1. Sr6GeN2 [C2/m]: DFT (PBEsol) density of states within about 0.2 eV of the Fermi energy 0.566 states/eV per atom, polycrystalline shear modulus in the Voigt-Reuss-Hill approximation 17.77 GPa, E_Hill 44.89 GPa, polycrystalline Poisson's ratio ν (Hill average) 0.263, longitudinal sound speed in the polycrystalline material 3.825 km/s, transverse elastic wave velocity in the polycrystal 2.169 km/s
2. In2IrLa (0 0 1) surface [Cmcm], slab thickness = 12.2 Å: DFT (PBEsol) density of states within about 0.2 eV of the Fermi energy 0.637 states/eV per atom